Simulation summary

transition-state theory on rev-vdW-DF2//r²SCAN+rVV10 gives the reaction Ru(tmm)(CO)3 → Ru(tmm)(CO)2* + CO* (Ru(tmm)(CO)3 = tricarbonyl(trimethylenemethane)ruthenium) on W(110), with half a layer of O in threefold hollows (2×1) (1.13 nm² cell, gas at 10 Pa) (remark: this method missed its lab check on sticking probabilities; a bond of the adsorbed molecule is much longer than in the gas; a lower path may exist; a lower, reacted state exists; the product can fall back, so it assumes a further step that takes 1 s; the saddle may be that of another motion) a log10 of the net rate per site in s⁻¹ at 150 °C, ignoring competing reactions of -3.7, a log10 of the net rate per site in s⁻¹ at 250 °C, ignoring competing reactions of -5.9, a log10 of the net rate per site in s⁻¹ at 350 °C, ignoring competing reactions of -7.5 and a log10 of the net rate per site in s⁻¹ at 450 °C, ignoring competing reactions of -8.5.
transition-state theory on rev-vdW-DF2//r²SCAN+rVV10 predicts that the reaction [C4H9S]* + CoCp(CO)2 → [C4H9S]Co(C5H5)(CO)* + CO (CoCp(CO)2 = dicarbonyl(cyclopentadienyl)cobalt) at a full inhibitor layer of butanethiol (bound by BuSH → C4H9S* + ½ H2; 6.1 per nm²) on bare Co(0001) (1.47 nm² cell, gas at 10 Pa) (remark: not checked against measurements; from a constrained structure, not a true saddle; the final products' energy is unknown; with estimated vibrations) has a log10 of the net rate per site in s⁻¹ at 150 °C, ignoring competing reactions of -54.1, a log10 of the net rate per site in s⁻¹ at 250 °C, ignoring competing reactions of -44.1 and a log10 of the net rate per site in s⁻¹ at 350 °C, ignoring competing reactions of -37.2.
transition-state theory on ωB97M-V//r²SCAN+rVV10 gives the reaction O-H* + Y(MeCp)3 → O-Y(MeCp)2* + MeCpH (Y(MeCp)3 = tris(methylcyclopentadienyl)yttrium) at a full inhibitor layer of aniline (bound by aniline + OH* → C6H6N* + H2O; 4.2 per nm²), less one molecule per cell, on amorphous HfO2 with 6.7 OH per nm² (1.19 nm² cell, gas at 10 Pa) (remark: not checked against measurements; a surface atom is drawn up, over an unknown barrier; an unconfirmed saddle; one patch of a glass that a learned potential made; with estimated vibrations) a log10 of the net rate per site in s⁻¹ at 150 °C, ignoring competing reactions of -19.4, a log10 of the net rate per site in s⁻¹ at 250 °C, ignoring competing reactions of -16.3 and a log10 of the net rate per site in s⁻¹ at 350 °C, ignoring competing reactions of -14.2.
transition-state theory on HSE06-D3(BJ)//r²SCAN+rVV10 gives the reaction [C7H5O2]* + MoO2Cl2 → Cl* + [C7H5O2]MoO2Cl at a full inhibitor layer of benzoic acid (bound by PhCOOH + NH2* → C7H5O2* + NH3; 4.3 per nm²), less one molecule per cell, on amorphous Si3N4 with 4.3 NH2 and 4.3 NH per nm² (1.16 nm² cell, gas at 10 Pa) (remark: not checked against measurements; an unconfirmed saddle; its edge-sharing tetrahedra may be unusually reactive; one patch of a glass that a learned potential made; the slab has a lower form; with estimated vibrations) a log10 of the net rate per site in s⁻¹ at 250 °C, ignoring competing reactions of -12.6, a log10 of the net rate per site in s⁻¹ at 400 °C, ignoring competing reactions of -9.9 and a log10 of the net rate per site in s⁻¹ at 550 °C, ignoring competing reactions of -8.2.
transition-state theory on r²SCAN+rVV10 predicts that the reaction [C2H5O]* + Hf(NMe2)4 → NMe2* + [C2H5O]Hf(NMe2)3 (Hf(NMe2)4 = tetrakis(dimethylamido)hafnium) at a full inhibitor layer of ethanol (bound by EtOH → C2H5O* + ½ H2; 7.8 per nm²), less one molecule per cell, on bare cubic TaN(100), distorted (1.54 nm² cell, gas at 10 Pa) (remark: not checked against measurements; a structure isn't fully relaxed; from a constrained structure, not a true saddle; its electronic state is in doubt; the final products' energy is unknown; the ideal slab's distortion is peculiar to this cell; with estimated vibrations) has a log10 of the net rate per site in s⁻¹ at 150 °C, ignoring competing reactions of -57.9, a log10 of the net rate per site in s⁻¹ at 250 °C, ignoring competing reactions of -48.5 and a log10 of the net rate per site in s⁻¹ at 350 °C, ignoring competing reactions of -42.1.
transition-state theory on HSE06-D3(BJ)//r²SCAN+rVV10 predicts that the reaction AlHMe2 → AlC2H6* + H* (AlHMe2 = hydridodimethylaluminium) at a full inhibitor layer of (dimethylamino)trimethylsilane (bound by SiMe3(NMe2) + H* → SiC3H9* + C2H7N; 2.8 per nm²) on a-SiO₂ slab with 4.1 surface OH per nm² (A = 1.45 nm², P = 10 Pa) (remark: not checked against measurements; one patch of a glass that a learned potential made; the slab has a lower form; with estimated vibrations) has a log10 of the net rate per site in s⁻¹ at 150 °C, ignoring competing reactions of -3.2, a log10 of the net rate per site in s⁻¹ at 250 °C, ignoring competing reactions of -3.0 and a log10 of the net rate per site in s⁻¹ at 350 °C, ignoring competing reactions of -2.9.
transition-state theory on r²SCAN+rVV10 gives the reaction SiH(NMe2)3 → Si(NMe2)3* + H* (SiH(NMe2)3 = tris(dimethylamino)silane) at a full inhibitor layer of butanethiol (bound by BuSH → C4H9S* + ½ H2; 6.1 per nm²) on clean Cu(111) (A = 1.48 nm², P = 10 Pa) (remark: not checked against measurements; a structure isn't fully relaxed; a surface atom is drawn up, over an unknown barrier; from a constrained structure, not a true saddle; its electronic state is in doubt; the final products' energy is unknown; with estimated vibrations) a log10 of the net rate per site in s⁻¹ at 150 °C, ignoring competing reactions of -46.0, a log10 of the net rate per site in s⁻¹ at 250 °C, ignoring competing reactions of -37.7 and a log10 of the net rate per site in s⁻¹ at 350 °C, ignoring competing reactions of -32.0.
transition-state theory on rev-vdW-DF2//r²SCAN+rVV10 gives the reaction O-H* + MoO2Cl2 → O-MoO2Cl* + HCl at a full inhibitor layer of (dimethylamino)dimethyl(octyl)silane (bound by SiMe2(nOct)(NMe2) + H* → SiC10H23* + C2H7N; 2.7 per nm²), less one molecule per cell, on a-Al₂O₃ slab with 7.2 surface OH per nm² (A = 1.11 nm², P = 10 Pa) (remark: not checked against measurements; from a constrained structure, not a true saddle; one patch of a glass that a learned potential made; the separated products may be too high; the slab has a lower form; the top may be a constrained point on the way into the layer; with estimated vibrations) a log10 of the net rate per site in s⁻¹ at 250 °C, ignoring competing reactions of -1.1, a log10 of the net rate per site in s⁻¹ at 400 °C, ignoring competing reactions of -1.4 and a log10 of the net rate per site in s⁻¹ at 550 °C, ignoring competing reactions of -1.5.
transition-state theory on r²SCAN+rVV10 gives the reaction Ru(tmm)(CO)3 → Ru(tmm)(CO)2* + CO (Ru(tmm)(CO)3 = tricarbonyl(trimethylenemethane)ruthenium) on Si₀.₅Ge₀.₅(100):OH,H with OH on Si and H on Ge in each dimer, alternating sides along the row (A = 1.22 nm², P = 10 Pa) (remark: this method missed its lab check on sticking probabilities; one random arrangement of the alloy; with estimated vibrations) a log10 of the net rate per site in s⁻¹ at 150 °C, ignoring competing reactions of -14.7, a log10 of the net rate per site in s⁻¹ at 250 °C, ignoring competing reactions of -12.2, a log10 of the net rate per site in s⁻¹ at 350 °C, ignoring competing reactions of -10.5 and a log10 of the net rate per site in s⁻¹ at 450 °C, ignoring competing reactions of -9.2.
transition-state theory on rev-vdW-DF2//r²SCAN+rVV10 predicts that the reaction Mo(PhEt)2 → Mo(PhEt)* + PhEt* (Mo(PhEt)2 = bis(ethylbenzene)molybdenum) at a full inhibitor layer of acetylacetone (enol) (bound by Hacac → C5H7O2* + ½ H2; 3.3 per nm²), less one molecule per cell, on clean Mo(110) (A = 1.54 nm², P = 10 Pa) (remark: not checked against measurements; a by-product's leaving isn't counted; a spectator ligand has slipped on or left its metal; from a constrained structure, not a true saddle; other bonds change too; the top may be a constrained point on the way into the layer; with estimated vibrations) has a log10 of the net rate per site in s⁻¹ at 150 °C, ignoring competing reactions of -27.3, a log10 of the net rate per site in s⁻¹ at 250 °C, ignoring competing reactions of -22.3 and a log10 of the net rate per site in s⁻¹ at 350 °C, ignoring competing reactions of -18.8.
transition-state theory on r²SCAN+rVV10 predicts that the reaction O-H* + Ru(cymene)(chd) → O-Ru(chd)(cymene·H)* (Ru(cymene)(chd) = (1,3-cyclohexadiene)(p-cymene)ruthenium) on wz-CoO(0001) with 5.7 bridging OH nm⁻², as a model of the native oxide on cobalt (A = 1.40 nm², P = 10 Pa) (remark: this method missed its lab check on sticking probabilities; a lower path may exist; the product can fall back, so it assumes a further step that takes 1 s; with estimated vibrations) has a log10 of the net rate per site in s⁻¹ at 150 °C, ignoring competing reactions of -12.2, a log10 of the net rate per site in s⁻¹ at 250 °C, ignoring competing reactions of -12.9, a log10 of the net rate per site in s⁻¹ at 350 °C, ignoring competing reactions of -13.4 and a log10 of the net rate per site in s⁻¹ at 450 °C, ignoring competing reactions of -13.8.
transition-state theory on r²SCAN+rVV10 predicts that the reaction Si-H* + Ru(tmm)(CO)3 → Si-Ru(CO)3(tmm·H)* (Ru(tmm)(CO)3 = tricarbonyl(trimethylenemethane)ruthenium) at a full inhibitor layer of butanethiol (bound by BuSH + NH2* → C4H9S* + NH3; 3.4 per nm²), less one molecule per cell, on silicon (100)-(2×1) surface in which every dimer carries one NH₂ group and one hydrogen atom (NH₂ always on the same side of the row) (A = 1.18 nm², P = 10 Pa) (remark: not checked against measurements; its electronic state is in doubt; the product can fall back, so it assumes a further step that takes 1 s; with estimated vibrations) has a log10 of the net rate per site in s⁻¹ at 150 °C, ignoring competing reactions of -15.2, a log10 of the net rate per site in s⁻¹ at 250 °C, ignoring competing reactions of -13.6 and a log10 of the net rate per site in s⁻¹ at 350 °C, ignoring competing reactions of -13.7.
transition-state theory on r²SCAN+rVV10 gives the reaction [C5H7O2]* + Ru(cymene)(chd) → [C5H7O2]Ru(cymene)* + chd (Ru(cymene)(chd) = (1,3-cyclohexadiene)(p-cymene)ruthenium) at a full inhibitor layer of acetylacetone (enol) (bound by Hacac → C5H7O2* + ½ H2; 2.5 per nm²), less one molecule per cell, on clean Ru(0001) (A = 1.57 nm², P = 10 Pa) (remark: not checked against measurements; a spectator ligand has slipped on or left its metal; from a constrained structure, not a true saddle; other bonds change too; the true top may be higher; with estimated vibrations) a log10 of the net rate per site in s⁻¹ at 150 °C, ignoring competing reactions of -2.3 and a log10 of the net rate per site in s⁻¹ at 250 °C, ignoring competing reactions of -2.4.
transition-state theory on rev-vdW-DF2//r²SCAN+rVV10 gives the reaction LaCp3 → La(C5H5)2* + C5H5* (LaCp3 = tris(cyclopentadienyl)lanthanum) at a full inhibitor layer of aniline (bound by aniline → C6H6N* + ½ H2; 4.5 per nm²) on clean TiN(100) (A = 1.78 nm², P = 10 Pa) (remark: not checked against measurements; a surface atom is drawn up, over an unknown barrier; from a constrained structure, not a true saddle; its electronic state is in doubt; the final products' energy is unknown; with estimated vibrations) a log10 of the net rate per site in s⁻¹ at 150 °C, ignoring competing reactions of -88.3, a log10 of the net rate per site in s⁻¹ at 250 °C, ignoring competing reactions of -71.6 and a log10 of the net rate per site in s⁻¹ at 350 °C, ignoring competing reactions of -60.3.
transition-state theory on HSE06-D3(BJ)//r²SCAN+rVV10 predicts that the reaction MoO2Cl2 → MoO2Cl* + Cl* on hydroxylated hexagonal La₂O₃(0001) slab with a surface OH concentration of 10.0 nm⁻² (A = 1.20 nm², P = 10 Pa) (remark: r2SCAN+rVV10 missed its lab check on sticking probabilities; a higher saddle may lie on the way; an unconfirmed saddle; includes a surface proton's move; other bonds change too; the product can fall back, so it assumes a further step that takes 1 s; the product is barely a minimum; the slab has a lower form; the surface has many forms, and lower ones may exist; with estimated vibrations) has a log10 of the net rate per site in s⁻¹ at 150 °C, ignoring competing reactions of 0.0, a log10 of the net rate per site in s⁻¹ at 250 °C, ignoring competing reactions of 0.0, a log10 of the net rate per site in s⁻¹ at 350 °C, ignoring competing reactions of 0.1 and a log10 of the net rate per site in s⁻¹ at 450 °C, ignoring competing reactions of 0.1.
transition-state theory on rev-vdW-DF2//r²SCAN+rVV10 gives the reaction [C4H9S]* + MoCl5 → Cl* + [C4H9S]MoCl4 at a full inhibitor layer of butanethiol (bound by BuSH + OH* → C4H9S* + H2O; 3.8 per nm²), less one molecule per cell, on model ruthenium native oxide, disordered RuO₂ on Ru(0001), OH density 3.8 per nm² (A = 1.57 nm², P = 10 Pa) (remark: not checked against measurements; from a constrained structure, not a true saddle; its electronic state is in doubt; one patch of a glass that a learned potential made; the adsorbed precursor is ionized, so this holds only at about one per cell; the reference layer relaxed to a lower form; with estimated vibrations) a log10 of the net rate per site in s⁻¹ at 250 °C, ignoring competing reactions of 3.0, a log10 of the net rate per site in s⁻¹ at 400 °C, ignoring competing reactions of 2.9 and a log10 of the net rate per site in s⁻¹ at 550 °C, ignoring competing reactions of 2.1.